Simulation summary

According to DFT (PBEsol), YCuOS (P4/nmm, tetragonal) has a crystallographic density Dx of 5.685 g cm⁻³, a mean nearest-neighbor separation of 2.290 Å, a unit-cell edge length a of 3.781 Å, a lattice parameter c of 8.193 Å and a ⟨dNN⟩ (S site, 4-fold coordination) of 2.373 Å.

At the DFT (r2SCAN) level, W3NbGeSi7 (P4mm, tetragonal) shows a formation energy of -0.30 eV atom⁻¹.

At the hybrid DFT (HSE06) level, 4H-Ag (P63/mmc, hexagonal) shows a frequency of the lowest Γ-point optical mode (negative values denote imaginary frequencies) of 44.31 cm⁻¹.

According to vdW-DF-cx, Sr2OIBr (Ima2, orthorhombic) (ε_biax = -0.75% in the (100) plane) has a strain energy per atom of 0.647 meV per atom and a mean biaxial stress (tension positive) of -0.492 GPa.